Compound & Symmetry & Theory & D$_{calc}$ [g/cm3] \\
\hline
PbBi$_2$O$_4$ & P-4, #81 & optB86b-vdW & 8.96 \\